First-principles data

KNbO3 in P4mm was studied in r²SCAN, where its n-type DOS effective mass equals 1.0 m₀, its 300 K effective density of conduction-band states N<sub>C</sub> equals 2.6e+19 cm^-3, its energy difference between the first and second conduction bands equals 0.68 eV, its hole effective mass m<sub>h</sub>* equals 1.7 m₀, its DOS effective mass m*<sub>DOS</sub> (holes) equals 3.7 m₀ and its N<sub>V</sub> (300 K) equals 1.8e+20 cm^-3.
Within r²SCAN, Ca<sub>2</sub>Rh<sub>2</sub>Ge in #43 is found to have a perceptual lightness L* of 75, an a* of 2, a CIELAB yellow-blue coordinate b* of 2 and a C* of 3.
Within r²SCAN+rVV10, Y<sub>6</sub>GeTe<sub>3</sub>S<sub>2</sub> in #12 is found to have an E<sub>F</sub>-referenced center of mass of the occupied Te 5s partial DOS of -12.48 eV, a 5p orbital population per Te atom (occupied states) of 4.6, an E<sub>F</sub>-referenced center of mass of the occupied Te 5p partial DOS of -4.09 eV, a 3p orbital population per S atom (occupied states) of 4.6 and an E<sub>F</sub>-referenced center of mass of the occupied S 3p partial DOS of -5.44 eV.
Within r²SCAN, ZrTiSe3 in C2/m is found to have a magnetization M of 0.00 μ_B/atom.
Within r²SCAN, Dy<sub>2</sub>Cr<sub>2</sub>C<sub>3</sub> in #12 is found to have a bulk modulus B of 157 GPa.
Within HSE06, Mg<sub>2</sub>O(SO<sub>4</sub>) in #12 is found to have a theoretical band gap of 6.51 eV.
ZnTe in Cmcm was studied in r²SCAN+rVV10, where its ħω_p equals 3.86 eV, its RMS Fermi velocity equals 7.23 ×10⁵ m/s, its resistivity–mean free path product (ρλ) equals 25.0 ×10⁻¹⁶ Ω m², its minimum unscreened plasma frequency equals 2.65 eV, its highest plasma frequency ω<sub>p</sub> in any direction equals 4.37 eV and its resistivity–mean free path product along the best axis equals 18.9 ×10⁻¹⁶ Ω m².
La<sub>4</sub>PtIn<sub>12</sub> in #229 was studied in r²SCAN (remark: metallic, and in good metals electrons carry most of the heat), where its electronic heat conductivity λ<sub>e</sub> at 300 K by the Wiedemann–Franz–Lorenz law equals 23 W/(m K), its K/μ equals 1.55, its longitudinal sound velocity v<sub>L</sub> equals 3.84 km s⁻¹, its shear-wave speed c<sub>s</sub> equals 2.26 km s⁻¹, its average sound velocity equals 2.50 km s⁻¹, its θ<sub>D</sub> equals 252 K and its κ<sub>min</sub> equals 0.53 W/(m K).
CuSn(NH<sub>3</sub>)<sub>2</sub>(OH)<sub>6</sub> in #2 was studied in r²SCAN+U+rVV10, where its 2p orbital population per N atom (occupied states) equals 4.3, its nitrogen 2p band centre (filled states only, valence band top at zero) equals -5.41 eV, its 1s orbital population per H atom (occupied states) equals 0.4, its hydrogen 1s band centre (filled states only, valence band top at zero) equals -6.35 eV, its 3d orbital population per Cu atom (occupied states) equals 9.2 and its copper 3d band centre (filled states only, valence band top at zero) equals -3.10 eV.
MnU<sub>2</sub>O<sub>2</sub>Se<sub>3</sub> in #139 was studied in r²SCAN, where its magnetic polarization J equals 0.68 T and its spin polarisation at the Fermi level equals 100 %.
Ni<sub>4</sub>FeS<sub>4</sub> in #121 was studied in r²SCAN, where its spectral reflectance R(λ) at 450 nm equals 49 %, its spectral reflectance R(λ) at 550 nm equals 57 %, its spectral reflectance R(λ) at 633 nm equals 59 % and its spectral reflectance R(λ) at 650 nm equals 59 %.
HgBeS2 in Pmn21 was studied in HSE06, where its theoretical band gap equals 1.98 eV.